Q: What does LDA give for TlSe-type indium monotelluride (uniaxial [001] strain of +2.4%)?
A: The energy relative to the unstrained structure is 2.103 meV per atom and the uniaxial tensile stress (negative in compression) is 1.018 GPa.

Task: estimate the HSE06+D3 result for C6H5BrN2 (P-1) (at 4 GPa) (remark: doubtful).
Answer: effective mass of electrons 1.68 m₀

Q: What does DSH give for C6H18SSi2 (C2/c) (at 6 GPa)?
A: The computed lowest direct bandgap is 7.784 eV.

Task: estimate the LDA result for FeCo2Pd (P3m1, no. 156).
Answer: M_orb for the most magnetic atomic species 0.095 μ_B

Q: What does PBEsol give for W3ReO12 (I4mm, no. 107) (remark: doubtful: two programs disagree under PBEsol)?
A: The power reflection coefficient at 589 nm is 22.44 %, the n at 589 nm is 2.769, the optical constant k at λ = 589 nm is 0.276, the n at 193 nm is 1.373 and the optical constant k at λ = 193 nm is 0.915.

Task: estimate the PET-OMat-S (machine-learned potential) result for RbMnS2 (I-4m2) (remark: not the ground state).
Answer: average volume per atom 25.1 Å³ per atom

Task: estimate the MACE-MPA-0 (machine-learned potential) result for ReO3-type titanium trifluoride.
Answer: B0 95 GPa

Task: estimate the HSE06 result for alpha-Mg2P2O7 (P21/c).
Answer: computed Eg 7.28 eV